Simulation summary

Compound & Symmetry & Case & Functional & Remark & Result & experimental value \\
\hline
La2C2I & Pnma & - & r2SCAN, from the Fermi surface & - & ⟨ωp⟩ 2.65 eV & - \\
Br4 Cu3 Ga3 Se4 & P-4 & - & r2SCAN meta-GGA & - & calculated lowest direct bandgap 1.25 eV & - \\
Mg2 Na1 Pd2 Pt1 & Cmmm & - & r2SCAN meta-GGA & - & calculated energy band gap 0.00 eV & - \\
Au2 Be2 Si1 & I4/mmm & - & r2SCAN meta-GGA & - & total magnetic moment per atom 0.00 μB per atom & - \\
Cl6 Cs2 In1 Tl1 & P2_1/c & - & r2SCAN+rVV10 & - & calculated energy band gap 2.99 eV & - \\
La1 Pd1 Sn3 & I4mm & - & isotropic Eliashberg theory in r2SCAN & - & superconducting critical temperature Tc from the isotropic Eliashberg equations 0.0 K & - \\
KSrSbO3 & R3m & - & r2SCAN+rVV10 & - & atomic volume 19.7 Å³/atom & - \\
SnI2Cl6 & Cm & - & HSE06 hybrid DFT & - & calculated energy band gap 2.84 eV & - \\
Bi1 Br1 Se2 Sn1 & C2/m & - & r2SCAN, of the electrons alone, at long wavelengths & - & n_max − n_min 0.808; RI 3.718 & - \\
LiLuS2 & R-3m & - & r2SCAN meta-GGA & - & calculated lowest direct bandgap 3.58 eV & - \\
Co1 Fe3 Nb1 Zr1 & R3m & - & r2SCAN meta-GGA & - & maximum on-site magnetic moment 2.59 μB; magnetization 1.03 T; magnitude of the spin polarisation P at the Fermi energy 10 %; energy by which FM order is favored over the best competing order 7 meV per magnetic atom & - \\
Ga1 La1 Pb1 S4 & P2_1 & - & HSE06 hybrid DFT & - & calculated lowest direct bandgap 3.34 eV; calculated band gap with SOC 2.80 eV & - \\
B2 Ir2 V1 & Cc & - & r2SCAN meta-GGA & - & current spin polarisation (positive for majority spin) 0.0 %; minimum plasma frequency over all directions 1.70 eV; maximum plasma frequency over all directions 2.05 eV; resistivity × mean free path (ρλ) 26.9 10⁻¹⁶ Ω m²; resistivity–mean free path product along the most favorable axis 23.9 10⁻¹⁶ Ω m²; highest ρλ among the transport axes 32.1 10⁻¹⁶ Ω m² & - \\
O4 S3 Sm4 & Amm2 & - & r2SCAN meta-GGA & 4f moments left out & total magnetic moment per atom 0.00 μB per atom & - \\
Fe1 Ga4 Sc1 Zn1 & P4/mmm & - & r2SCAN meta-GGA & - & total magnetic moment per atom 0.00 μB per atom & - \\
PtZnGe & F-43m & - & isotropic Eliashberg theory in r2SCAN & - & Tc obtained from the isotropic Eliashberg equations with the r²SCAN functional 4.5 K & - \\
InTeI & Pnnm & - & HSE06+D3 & - & calculated lowest direct bandgap 2.14 eV; mass per unit volume 5.68 g/cm³; E_compound − E_competing phases -24 meV per atom & InTeI (monoclinic, P21/c): density 5.07 g/cm³ (experimental density, not X-ray) \\
S4 Sn3 & R-3m & - & HSE06 hybrid DFT & - & calculated energy band gap 0.46 eV & - \\
Nb1 S6 V1 & P-1 & - & r2SCAN+rVV10 & - & CBM effective mass 0.69 mₑ & - \\
Na5Sr4Ta7O24 & R3 & - & HSE06 hybrid DFT & - & calculated energy band gap 4.43 eV & - \\
K2 S3 & Cmc2_1 & - & r2SCAN+rVV10 with independent particles and HSE06's gap & - & IPA optical dielectric constant 4.05; spread of the absorption onset energy E_onset between polarisations 0.40 eV; photovoltaic efficiency limit for an absorber thickness of 500 nm 11.2 %; α(589 nm) 0.00 per μm & - \\
AlB2-type NbB2 & P6/mmm & - & r2SCAN meta-GGA & - & atomic volume 9.2 Å³/atom & - \\
Ca1 Cd1 Li1 & Imma & wavelength: 633, thickness: 10 & DFT (PBEsol) & - & smallest principal plasma frequency ħω_p 4.57 eV; plasma frequency anisotropy ωp,mid/ωp,max along the principal axes 0.74; 633 nm reflectivity 78 %; LSPR quality factor −ε′/ε″ (λ = 633 nm) 1.90; L* 90; a* (CIE 1976 L*a*b*) -3 & - \\
BaP2O6 & P21/c & - & r2SCAN+rVV10 & - & total magnetic moment per atom 0.00 μB per atom & - \\